DFT results

- MgAs2 (I4_122, tetragonal), at 300 K: r2SCAN meta-GGA lattice contribution to the thermal conductivity 7.2 W/(m K), lattice thermal conductivity κ_pure of isotopically pure material 7.3 W/(m K), κ_lat (grain size 100 nm) 4.1 W/(m K), phononic thermal diffusivity 4.5 mm²/s, ρc_v 1.59 MJ/(m³ K), Cv-weighted anharmonic phonon linewidth as % of frequency 0.82
- Ca3Ga2N4 (C2/c), electrons: HSE06 + SOC Seebeck coefficient S at T = 900 K and doping concentration 1e+18 cm⁻³ -478 μV K⁻¹, Seebeck coefficient S at T = 900 K and doping concentration 1e+19 cm⁻³ -285 μV K⁻¹, Seebeck coefficient S at T = 900 K and doping concentration 1e+20 cm⁻³ -124 μV K⁻¹
- TiBr2 (titanium dibromide) (P-3m1, trigonal): r²SCAN+U+rVV10 vibrational Helmholtz energy A_vib at 50 K 25 meV/atom, vibrational Helmholtz energy A_vib at 100 K 20 meV/atom, vibrational Helmholtz energy A_vib at 200 K -4 meV/atom, vibrational Helmholtz energy A_vib at 298 K -38 meV/atom, vibrational Helmholtz energy A_vib at 600 K -188 meV/atom, vibrational Helmholtz energy A_vib at 1000 K -447 meV/atom
- Ag2SiO3 (silver metasilicate) (P2_12_12_1, orthorhombic), electrons in the conduction band: r²SCAN + SOC (remark: The undoped crystal's own electrons and holes change the coefficient by 10 μV/K or more up to 10¹⁸ per cm³ at 900 K, and the second set's often at heavier doping and lower temperature too. Those values hang on the gap, and on giving electrons and holes the same relaxation time. r2SCAN usually makes a gap too narrow. HSE06 gives these bands a gap of 2.00 eV) Seebeck coefficient S at T = 900 K and doping concentration 1e+18 cm⁻³ -520 μV K⁻¹, Seebeck coefficient S at T = 900 K and doping concentration 1e+19 cm⁻³ -353 μV K⁻¹, Seebeck coefficient S at T = 900 K and doping concentration 1e+20 cm⁻³ -169 μV K⁻¹
- La3WO6(BO3) (P63): HSE06 hybrid DFT ε∞ 3.95, refr. index 1.99, birefringence 0.021, optical reflectivity at photon energies below Eg 0.109, electronic part of the polarisability (αel) 22.5 Å³ per formula unit
- BaRhIn2 (Cmcm, orthorhombic): r2SCAN meta-GGA maximum phonon frequency 163 1/cm, arithmetic mean of the phonon frequencies 99 1/cm, first-moment Debye temperature 190 K, largest phonon band gap 0 1/cm, zero-point energy (ZPE) 18.4 meV/atom, gravimetric heat capacity at constant volume (298 K) 0.208 J g⁻¹ K⁻¹
- NaNdO2 (I4_1/amd, tetragonal): r2SCAN meta-GGA αe 2.18, electron polaron binding energy 132 meV, electron effective mass including polaronic renormalisation 0.63 m_e, hole Fröhlich parameter αh 5.10, Eb (hole polaron) 312 meV, average LO phonon energy 58 meV
- Ba2LuFeO6 (Fm-3m, cubic), at 300 K: r²SCAN+U force from third-order IFCs as % of that from second-order IFCs at classical thermal displacements 15, 100 × τ_4ph⁻¹/τ_total⁻¹ for heat-carrying modes 5, percentage of κ_lat carried by phonon coherences 3
- BaAuAs (P6_3/mmc, hexagonal): r²SCAN+rVV10 Ba-projected mean phonon frequency 87 1/cm, Au-projected mean phonon frequency 70 1/cm, As-projected mean phonon frequency 139 1/cm
- AgAuP3 (C2/m), holes: HSE06 + SOC Seebeck coefficient S at T = 600 K and doping concentration 1e+18 cm⁻³ 472 μV K⁻¹, Seebeck coefficient S at T = 600 K and doping concentration 1e+19 cm⁻³ 298 μV K⁻¹, Seebeck coefficient S at T = 600 K and doping concentration 1e+20 cm⁻³ 140 μV K⁻¹, Seebeck coefficient S at T = 600 K and doping concentration 1e+21 cm⁻³ 61 μV K⁻¹
- MnAl2Se3S (P1, triclinic), at 300 K: r2SCAN meta-GGA lattice contribution to the thermal conductivity 7.6 W/(m K), lattice thermal conductivity κ_pure of isotopically pure material 7.7 W/(m K), κ_lat (grain size 100 nm) 3.7 W/(m K), phononic thermal diffusivity 4.9 mm²/s, ρc_v 1.53 MJ/(m³ K), Cv-weighted anharmonic phonon linewidth as % of frequency 0.98
- NaBH4 (P42/nmc), electrons: HSE06 + SOC Seebeck coefficient S at T = 900 K and doping concentration 1e+18 cm⁻³ -700 μV K⁻¹, Seebeck coefficient S at T = 900 K and doping concentration 1e+19 cm⁻³ -503 μV K⁻¹, Seebeck coefficient S at T = 900 K and doping concentration 1e+20 cm⁻³ -312 μV K⁻¹, Seebeck coefficient S at T = 900 K and doping concentration 1e+21 cm⁻³ -151 μV K⁻¹
- DyCu2In (Fm-3m): r2SCAN meta-GGA superconducting Tc at mu* = 0.10 in the absence of 4f moments 0.15 K, superconducting Tc at mu* = 0.16 in the absence of 4f moments 0.00 K
- SrBi2Nb2O9 (strontium bismuth niobate) (Cmc2_1, orthorhombic): r2SCAN meta-GGA (remark: signs depend on the cell's orientation) ionic contribution to the clamped EO tensor element r33 20.2 pm/V, ionic contribution to the clamped EO tensor element r23 15.2 pm/V, ionic contribution to the clamped EO tensor element r42 14.8 pm/V, ionic contribution to the clamped EO tensor element r51 12.7 pm/V, ionic contribution to the clamped EO tensor element r13 4.95 pm/V
- SrCu4As2 (R-3m, rhombohedral): r²SCAN + SOC (remark: The undoped crystal's own electrons and holes change the coefficient by 10 μV/K or more up to 10²¹ per cm³ at 300 K, up to 10²¹ at 600 K and up to 10²¹ at 900 K, and the second set's often at heavier doping and lower temperature too. Those values, of which some even have their sign reversed, hang on the overlap, and on giving electrons and holes the same relaxation time. r2SCAN can close a real gap. HSE06 gives these bands no gap) Seebeck coefficient S of the undoped material at 300 K -13 μV K⁻¹, Seebeck coefficient S of the undoped material at 600 K -19 μV K⁻¹, Seebeck coefficient S of the undoped material at 900 K -19 μV K⁻¹
- Ca2Al2Se5 (P-3m1): r²SCAN+rVV10 (remark: without LO-TO splitting) ω_max(Γ) 473 1/cm